Within DFT-r2SCAN, Ba$_2$V$_3$O$_9$ (space group #4) is found to have a shortest distance from V to its first shell of neighbours of 1.648 Å and a longest distance from V to its first shell of neighbours of 1.832 Å.
V$_2$MoO$_8$ (space group #35) (+2% equibiaxial strain in (001), other strain components zero) was studied in DFT-r2SCAN (remark: doubtful: two programs disagree under PBEsol), where its shortest distance from V to its first shell of neighbours equals 1.580 Å.